{"formula": "cubic Laves phase Mn₂Zr", "xc": "r2SCAN meta-GGA", "D(E) averaged from about 0.2 eV below to about 0.2 eV above EF [states/eV per atom]": 1.085, "near-EF spin polarization [%]": 5.18, "max. atomic spin moment ms [μ_B]": 1.945}
{"formula": "Na₂K₂OI₂", "sg": "I4/mmm, tetragonal", "case": "+2.4% (001) biaxial strain", "xc": "HSE06@PBE", "theoretical band gap Eg [eV]": 2.98}
{"formula": "BiTlO₃", "sg": "Pbcm, orthorhombic", "xc": "DFT (PBEsol)", "cell volume per atom [Å^3/atom]": 17.3}
{"formula": "Al₂Ga₂GeO₈", "sg": "Cm, monoclinic", "xc": "DFT (PBE)", "remark": "doubtful", "hole effective mass mh* harmonically averaged over directions [m_e]": 3.676}